[r2SCAN+U] CaBi2FeO6 (No. 146): nearest neighbours (Fe–O) = 1.99 Å, nearest neighbours (Bi–O) = 2.27 Å, nearest neighbours (Ca–O) = 2.27 Å
[r2SCAN] KTm2Cu3Se5 (No. 63): nearest neighbours (Cu–Se) = 2.41 Å, nearest neighbours (Tm–Se) = 2.75 Å, nearest neighbours (K–Se) = 3.35 Å
[r2SCAN] ErRh2B2C (No. 139): nearest neighbours (B–C) = 1.49 Å, nearest neighbours (Rh–B) = 2.17 Å, nearest neighbours (Er–C) = 2.65 Å
[r2SCAN+rVV10] RaCuS3 (No. 4): nearest neighbours (S–S) = 2.07 Å, nearest neighbours (Cu–S) = 2.25 Å, nearest neighbours (Ra–S) = 3.21 Å
[r2SCAN] HfTi2Mo (No. 71): nearest neighbours (Ti–Mo) = 2.62 Å, nearest neighbours (Hf–Mo) = 2.86 Å
[r2SCAN] cubic perovskite barium cerate: nearest neighbours (Ce–O) = 2.22 Å, nearest neighbours (Ba–O) = 3.14 Å
[r2SCAN] Y2MnSi (No. 38): nearest neighbours (Mn–Si) = 2.55 Å, nearest neighbours (Y–Si) = 3.02 Å, nearest neighbours (Y–Mn) = 3.03 Å
[r2SCAN] HoCoGa (No. 62): nearest neighbours (Co–Ga) = 2.45 Å, nearest neighbours (Ho–Co) = 2.83 Å
[r2SCAN+rVV10] Cs3ScSe3 (C2/m): nearest neighbours (Sc–Se) = 2.52 Å, nearest neighbours (Cs–Se) = 3.47 Å
[r2SCAN] Mo2Ir3Zn (P4/mmm): nearest neighbours (Ir–Zn) = 2.66 Å, nearest neighbours (Mo–Ir) = 2.68 Å
[r2SCAN+rVV10] LiInGaI3 (No. 11): nearest neighbours (Li–I) = 2.75 Å, nearest neighbours (Ga–I) = 3.13 Å, nearest neighbours (In–I) = 3.35 Å
[r2SCAN] LiHf(CO3)(PO4) (Pmn21): nearest neighbours (C–O) = 1.23 Å, nearest neighbours (P–O) = 1.52 Å, nearest neighbours (Li–O) = 1.88 Å, nearest neighbours (Hf–O) = 1.99 Å